Simulation summary

According to r2SCAN meta-GGA, SnAuV6 [Amm2] has a net magnetic moment of 0.00 μB per atom.
According to r2SCAN meta-GGA, InLa12Ge5 [Immm] has a plasma frequency of 1.16 eV, a rms Fermi velocity of 1.34 ×10⁵ m/s, a resistivity times mean free path of 53.8 ×10⁻¹⁶ Ω m², a lowest plasma frequency of 1.01 eV, a highest plasma frequency of 1.39 eV and a resistivity times mean free path along best axis of 39.4 ×10⁻¹⁶ Ω m².